Computed values

CrB-type SrGe (Cmcm) by derived from the RPA on formation and cohesion (on PBEsol's orbitals) → compound formation energy per strontium atom in the random phase approximation -1.32 eV
orthorhombic Sr2Si (Pnma) by derived from the RPA on formation and cohesion (on PBEsol's orbitals) → compound formation energy per strontium atom in the random phase approximation -0.63 eV
BiSr2 (#139) by derived from the RPA on formation and cohesion (on PBEsol's orbitals) → compound formation energy per strontium atom in the random phase approximation -1.31 eV